Computed values

r2SCAN+rVV10 predicts that AlTeBr (space group C2/m, no. 12) has a mean Bader basin volume V_Bader of Al of 7.2 Å³, a mean Bader basin volume V_Bader of Te of 50.3 Å³ and a mean Bader basin volume V_Bader of Br of 41.8 Å³.
r²SCAN predicts that LiIr(SO4)2 (space group C2/m, no. 12) has a mean Bader basin volume V_Bader of Li of 3.3 Å³, a mean Bader basin volume V_Bader of Ir of 13.3 Å³, a mean Bader basin volume V_Bader of S of 3.6 Å³ and a mean Bader basin volume V_Bader of O of 13.7 Å³.
r²SCAN gives Ni6GaSi (space group P4/mmm) a mean Bader basin volume V_Bader of Ni of 10.7 Å³, a mean Bader basin volume V_Bader of Ga of 10.9 Å³ and a mean Bader basin volume V_Bader of Si of 10.7 Å³.
r²SCAN gives ScAu2Zn (space group P4/mmm, no. 123) a mean Bader basin volume V_Bader of Sc of 10.6 Å³, a mean Bader basin volume V_Bader of Au of 23.4 Å³ and a mean Bader basin volume V_Bader of Zn of 12.3 Å³.
r²SCAN predicts that CsGd(CO3)2 (space group P-1, no. 2) has a mean Bader basin volume V_Bader of Cs of 32.9 Å³, a mean Bader basin volume V_Bader of Gd of 14.3 Å³, a mean Bader basin volume V_Bader of C of 3.0 Å³ and a mean Bader basin volume V_Bader of O of 15.0 Å³.
r2SCAN+U predicts that Na2NiF5 (space group C2/c, no. 15) has a mean Bader basin volume V_Bader of Na of 8.4 Å³, a mean Bader basin volume V_Bader of Ni of 7.1 Å³ and a mean Bader basin volume V_Bader of F of 15.1 Å³.
r²SCAN gives HfNb4Ir5 (space group P4/mmm, no. 123) a mean Bader basin volume V_Bader of Hf of 12.0 Å³, a mean Bader basin volume V_Bader of Nb of 12.8 Å³ and a mean Bader basin volume V_Bader of Ir of 19.6 Å³.
r2SCAN+rVV10 gives C21H17NO (space group P2_1, no. 4) a mean Bader basin volume V_Bader of C of 10.5 Å³, a mean Bader basin volume V_Bader of H of 6.2 Å³, a mean Bader basin volume V_Bader of O of 19.3 Å³ and a mean Bader basin volume V_Bader of N of 10.7 Å³.